First-principles data

When Ag6AsPO8 [R3, #146] (under biaxial strain of -3% in the (10-10) plane) is calculated with r²SCAN, the E_strain is 2.736 meV atom⁻¹ and the mean in-plane stress σ_∥ (positive = tensile) is -0.792 GPa.
We ran MACE-MPA-0 (machine-learned potential) on theta-aluminum(III) oxide (+1.2% uniaxial strain parallel to [100]) and found that its E_strain is 0.823 meV atom⁻¹ and its uniaxial stress (tension positive) is 2.287 GPa.
When Ruddlesden-Popper Ba2ZrO4 [I4/mmm] (+1% uniaxial strain along [001]) is calculated with rigid-ion Morse (force field), the E_strain is 0.929 meV atom⁻¹ and the uniaxial stress (tension positive) is 1.718 GPa.
We ran PET-MAD-S 1.6 (machine-learned potential) on LuNiIn2 [Cmcm, #63] (under biaxial strain of -1.2% in the (001) plane) and found that its E_strain is 1.366 meV atom⁻¹ and its mean in-plane stress σ_∥ (positive = tensile) is -0.911 GPa.
When Ca3SiO [Imma] (-1% uniaxial strain along [010]) is calculated with r²SCAN, the E_strain is 0.923 meV atom⁻¹ and the uniaxial stress (tension positive) is -1.305 GPa.
We ran HSE06 on Zn7Cu [Fmmm, #69] (under biaxial strain of -1.5% in the (010) plane) (remark: doubtful) and found that its E_strain is 3.539 meV atom⁻¹.
When InGa5AsSb5 [P3m1, #156] (+2.4% uniaxial strain parallel to [0001]) is calculated with AM05, the E_strain is 4.566 meV atom⁻¹ and the uniaxial stress (tension positive) is 2.200 GPa.
When Nb2MoO8 [Cmm2] (-2.4% uniaxial strain along [010]) is calculated with PBEsol, the E_strain is 7.209 meV atom⁻¹ and the uniaxial stress (tension positive) is -6.721 GPa.
When MgPb3Sn2S6 [P3m1, #156] (-1.5% biaxial (0001) strain at constant perpendicular cell length) is calculated with PBEsol, the E_strain is 4.801 meV atom⁻¹ and the mean in-plane stress σ_∥ (positive = tensile) is -2.071 GPa.
We ran rev-vdW-DF2 on Hf3TiSe5Te3 [P3m1, #156] (+0.8% uniaxial strain parallel to [1-100]) and found that its E_strain is 0.453 meV atom⁻¹ and its uniaxial stress (tension positive) is 0.762 GPa.
When Ta2N [P-31m] (-2.4% uniaxial strain along [1-100]) is calculated with HSE06 (remark: doubtful), the E_strain is 9.447 meV atom⁻¹.
When Sr4Zr3O10 [I4/mmm, #139] (+3% uniaxial strain parallel to [100]) is calculated with rigid-ion Morse (force field), the E_strain is 12.33 meV atom⁻¹ and the uniaxial stress (tension positive) is 8.308 GPa.
We ran PET-OMat-S (machine-learned potential) on Y2HfO5 [Cmcm, #63] (under biaxial strain of -1.2% in the (001) plane) and found that its E_strain is 4.149 meV atom⁻¹ and its mean in-plane stress σ_∥ (positive = tensile) is -3.575 GPa.
We ran r²SCAN on PtAu5 [P-62m, #189] (-2% uniaxial strain parallel to [1-100]) (remark: doubtful) and found that its E_strain is 3.612 meV atom⁻¹.
When WSi [P213] (+4.5% uniaxial strain along [111]) is calculated with PET-MAD-S 1.6 (machine-learned potential), the E_strain is 29.33 meV atom⁻¹ and the uniaxial stress (tension positive) is 14.99 GPa.
We ran MACE-MPA-0 (machine-learned potential) on CaGe4O9 [C2, #5] (under biaxial strain of -0.5% in the (010) plane) and found that its E_strain is 0.415 meV atom⁻¹ and its mean in-plane stress σ_∥ (positive = tensile) is -1.058 GPa.
We ran MEAM (force field) on B19 TiPt (under biaxial strain of -1% in the (100) plane) and found that its E_strain is 3.590 meV atom⁻¹ and its mean in-plane stress σ_∥ (positive = tensile) is -3.725 GPa.
We ran MACE-MPA-0 (machine-learned potential) on Mn3AuN [P-4m2, #115] (under biaxial strain of +1.5% in the (110) plane) (remark: doubtful) and found that its E_strain is 4.367 meV atom⁻¹ and its mean in-plane stress σ_∥ (positive = tensile) is 3.642 GPa.
When Ag4Al3 [I4mm, #107] (under biaxial strain of +1.2% in the (001) plane) is calculated with PBEsol, the E_strain is 1.727 meV atom⁻¹ and the mean in-plane stress σ_∥ (positive = tensile) is 1.009 GPa.
We ran PET-OMat-S (machine-learned potential) on HfTiGe2O8 [Imm2, #44] (+1.5% biaxial (001) strain at constant perpendicular cell length) and found that its E_strain is 5.885 meV atom⁻¹ and its mean in-plane stress σ_∥ (positive = tensile) is 5.574 GPa.
We ran MACE-MPA-0 (machine-learned potential) on CoNi7 [Fm-3m, #225] (under biaxial strain of -1% in the (001) plane) and found that its E_strain is 1.948 meV atom⁻¹ and its mean in-plane stress σ_∥ (positive = tensile) is -2.931 GPa.
When YFe2GeP [I4mm, #107] (+2.4% uniaxial strain parallel to [110]) is calculated with MACE-MPA-0 (machine-learned potential), the E_strain is 4.259 meV atom⁻¹ and the uniaxial stress (tension positive) is 3.844 GPa.
When delafossite copper(I) gallium oxide (-0.75% uniaxial strain parallel to [11-20]) is calculated with PBEsol, the E_strain is 0.407 meV atom⁻¹ and the uniaxial stress (tension positive) is -1.591 GPa.
We ran r²SCAN on Hg5S3Se2 [Cm, #8] (+1.6% uniaxial strain parallel to [010]) and found that its E_strain is 0.846 meV atom⁻¹ and its uniaxial stress (tension positive) is 0.633 GPa.
When CaZrSiGeO7 [P1] (-2.4% biaxial strain in the (001) plane, other dimensions held) is calculated with SG4, the E_strain is 14.72 meV atom⁻¹ and the mean in-plane stress σ_∥ (positive = tensile) is -7.273 GPa.
When SrCaPb [Pnma, #62] (strained +3.6% in shear between [010] and [001]) is calculated with LDA, the E_strain is 3.419 meV atom⁻¹ and the shear stress is 0.918 GPa.
We ran PBEsol on RhCo2Ni8 [C2/m, #12] (-2.4% biaxial (010) strain at constant perpendicular cell length) (remark: doubtful) and found that its E_strain is 21.96 meV atom⁻¹.
We ran PBEsol on Ca2MoO5 [C2, #5] (under biaxial strain of -0.75% in the (001) plane) and found that its E_strain is 0.838 meV atom⁻¹ and its mean in-plane stress σ_∥ (positive = tensile) is -0.915 GPa.
When Cu2Al5 [R-3m, #166] (under biaxial strain of +0.8% in the (0001) plane) is calculated with SevenNet-l3i5 (machine-learned potential), the E_strain is 0.695 meV atom⁻¹ and the mean in-plane stress σ_∥ (positive = tensile) is 0.920 GPa.
We ran PET-OMat-S (machine-learned potential) on La4SnSe3 [I4/mmm, #139] (-0.75% uniaxial strain parallel to [110]) and found that its E_strain is 0.310 meV atom⁻¹ and its uniaxial stress (tension positive) is -0.440 GPa.
We ran MACE-MPA-0 (machine-learned potential) on calcium nickel nitride (CaNiN) [P4/mmm, #123] (+0.8% uniaxial strain parallel to [001]) and found that its E_strain is 1.343 meV atom⁻¹ and its uniaxial stress (tension positive) is 3.573 GPa.
When Zr4NiPt3Ge4 [Pm, #6] (-3% uniaxial strain parallel to [010]) is calculated with PET-OMAD-S (machine-learned potential), the E_strain is 6.957 meV atom⁻¹ and the uniaxial stress (tension positive) is -4.533 GPa.